At the r2SCAN + spin-orbit coupling level, F5GaMn in C2/c, #15 shows a magnetocrystalline anisotropy K of 0.0063 MJ/m³ and a magnetic anisotropy ΔE of 0.0035 meV per magnetic atom.

According to r2SCAN + spin-orbit coupling, I6MnZr in P-31c, #163 has a magnetocrystalline anisotropy K of 0.0095 MJ/m³ and a magnetic anisotropy ΔE of 0.018 meV per magnetic atom.

At the r2SCAN + spin-orbit coupling level, IrNi2 in Cm, #8 shows a magnetocrystalline anisotropy K of 7.75 MJ/m³, a magnetic anisotropy ΔE of 0.58 meV per magnetic atom, an anisotropy field of 26 T, a dimensionless magnetic hardness (κ) of 4.25 and a theoretical limit of the magnetic energy product (BH)_max of 107 kJ/m³.

At the r2SCAN + spin-orbit coupling level, AgPt9V2 in P4/mmm, #123 shows a magnetocrystalline anisotropy K of 3.47 MJ/m³ and a magnetic anisotropy ΔE of 2.0 meV per magnetic atom.

At the r2SCAN + spin-orbit coupling level, Se3TiV in R-3, #148 shows a magnetocrystalline anisotropy K of 0.030 MJ/m³ and a magnetic anisotropy ΔE of 0.019 meV per magnetic atom.

According to r2SCAN + spin-orbit coupling, CrRu6V5 in Cmmm, #65 has a magnetocrystalline anisotropy K of 0.054 MJ/m³, a magnetic anisotropy ΔE of 0.0090 meV per magnetic atom, an anisotropy field of 0.31 T, a dimensionless magnetic hardness (κ) of 0.60 and a theoretical limit of the magnetic energy product (BH)_max of 37 kJ/m³.

At the r2SCAN + spin-orbit coupling level, gamma2-Al8Cr5 shows a magnetocrystalline anisotropy K of -0.016 MJ/m³ and a magnetic anisotropy ΔE of -0.0039 meV per magnetic atom.

At the r2SCAN + spin-orbit coupling level, Cr4Mn in C2/m, #12 shows a magnetocrystalline anisotropy K of 0.044 MJ/m³ and a magnetic anisotropy ΔE of 0.0037 meV per magnetic atom.

According to r2SCAN + spin-orbit coupling, Co5Pt in Cmmm, #65 has a magnetocrystalline anisotropy K of 0.98 MJ/m³, a magnetic anisotropy ΔE of 0.086 meV per magnetic atom, an anisotropy field of 1.5 T, a dimensionless magnetic hardness (κ) of 0.68 and a theoretical limit of the magnetic energy product (BH)_max of 538 kJ/m³.

At the r2SCAN + spin-orbit coupling level, MnPd14Pt in Amm2 shows a magnetocrystalline anisotropy K of 0.90 MJ/m³, a magnetic anisotropy ΔE of 1.4 meV per magnetic atom, an anisotropy field of 4.7 T, a dimensionless magnetic hardness (κ) of 2.20 and a theoretical limit of the magnetic energy product (BH)_max of 47 kJ/m³.

At the r2SCAN + spin-orbit coupling level, Ni2Pd in I4/mmm, #139 shows a magnetocrystalline anisotropy K of -0.42 MJ/m³ and a magnetic anisotropy ΔE of -0.047 meV per magnetic atom.

At the r2SCAN + spin-orbit coupling level, CrZn5 in Cmmm, #65 shows a magnetocrystalline anisotropy K of 0.011 MJ/m³ and a magnetic anisotropy ΔE of 0.0057 meV per magnetic atom.

At the r2SCAN + spin-orbit coupling level, Ag2AsMnSe4 in I-4, #82 shows a magnetocrystalline anisotropy K of 0.16 MJ/m³, a magnetic anisotropy ΔE of 0.20 meV per magnetic atom and an anisotropy field of 1.8 T.

According to r2SCAN + spin-orbit coupling, BiCrPd14 in P4/mmm, #123 has a magnetocrystalline anisotropy K of 0.36 MJ/m³ and a magnetic anisotropy ΔE of 0.56 meV per magnetic atom.

According to r2SCAN + spin-orbit coupling, AlCrMn in P3m1, #156 has a magnetocrystalline anisotropy K of 0.060 MJ/m³ and a magnetic anisotropy ΔE of 0.0079 meV per magnetic atom.

According to r2SCAN + spin-orbit coupling, Co6Mn5Si in Immm, #71 has a magnetocrystalline anisotropy K of 0.17 MJ/m³, a magnetic anisotropy ΔE of 0.013 meV per magnetic atom, an anisotropy field of 0.24 T, a dimensionless magnetic hardness (κ) of 0.26 and a theoretical limit of the magnetic energy product (BH)_max of 296 kJ/m³.

At the r2SCAN + spin-orbit coupling level, Co8Mo in I4/mmm, #139 shows a magnetocrystalline anisotropy K of -0.41 MJ/m³ and a magnetic anisotropy ΔE of -0.033 meV per magnetic atom.

According to r2SCAN + spin-orbit coupling, GeMn3Ti2 in R-3m, #166 has a magnetocrystalline anisotropy K of 0.070 MJ/m³ and a magnetic anisotropy ΔE of 0.012 meV per magnetic atom.

According to r2SCAN + spin-orbit coupling, Co4PtGa5 in P4/mmm has a magnetocrystalline anisotropy K of -0.16 MJ/m³ and a magnetic anisotropy ΔE of -0.030 meV per magnetic atom.

At the r2SCAN + spin-orbit coupling level, Co2Sb2Y in I4/mmm, #139 shows a magnetocrystalline anisotropy K of 0.15 MJ/m³, a magnetic anisotropy ΔE of 0.046 meV per magnetic atom, an anisotropy field of 1.7 T, a dimensionless magnetic hardness (κ) of 1.96 and a theoretical limit of the magnetic energy product (BH)_max of 10 kJ/m³.

At the r2SCAN + spin-orbit coupling level, Ga12MnY3 in P4/mmm, #123 shows a magnetocrystalline anisotropy K of -0.0094 MJ/m³ and a magnetic anisotropy ΔE of -0.017 meV per magnetic atom.

According to r2SCAN + spin-orbit coupling, AlCr3V4 in P4/mmm, #123 has a magnetocrystalline anisotropy K of 0.15 MJ/m³ and a magnetic anisotropy ΔE of 0.014 meV per magnetic atom.

According to r2SCAN + spin-orbit coupling, BiGdO8V2 in I-4m2, #119 has a magnetocrystalline anisotropy K of 0.15 MJ/m³ and a magnetic anisotropy ΔE of 0.16 meV per magnetic atom.

At the r2SCAN + spin-orbit coupling level, NbPd2V in P4/mmm, #123 shows a magnetocrystalline anisotropy K of 0.24 MJ/m³ and a magnetic anisotropy ΔE of 0.092 meV per magnetic atom.